compound  space group  case  experiment  method  computed band gap [eV]
h-boron nitride  P63/mmc  +2.4% biaxial strain in the (0001) plane  unstrained BN (hexagonal, P63/mmc): band gap = 6.0 eV (direct)  vdW-DF-cx  2.9
AuSbAsCl  R3m  -  -  AM05  0.0
ordered Mg0.5Zn0.5Se  P63mc  +3.6% biaxial strain in the (0001) plane  -  HSE06@PBE  2.0
C1 Fe4  Pm-3m  on the lattice of V4C  -  GGA-PBE  0.0